DFT results

3C-SiC (F4̄3m, No. 216), Sr_C, +4 charge state, 1 × 10²⁰ defects per cm³, excluding phonon scattering by free carriers / PBEsol (partly with r2SCAN force constants) + T-matrix and Boltzmann transport (remark: the same calculation in r2SCAN missed its lab check on dopants that give free carriers; the defect's scattering is probably a little low; from a small supercell, whose images affect the defect strongly; rough, as an atom is too loosely held to be harmonic) / avg. phonon-defect scattering rate (ΔIFC only, f = 2 THz): 540 ns⁻¹ / avg. phonon-defect scattering rate (ΔIFC only, f = 3 THz): 7.6 ns⁻¹ / avg. phonon-defect scattering rate (ΔIFC only, f = 4 THz): 11 ns⁻¹ / avg. phonon-defect scattering rate (ΔIFC only, f = 6 THz): 50 ns⁻¹ / avg. phonon-defect scattering rate (ΔIFC only, f = 8 THz): 190 ns⁻¹ / avg. phonon-defect scattering rate (ΔIFC only, f = 12 THz): 200 ns⁻¹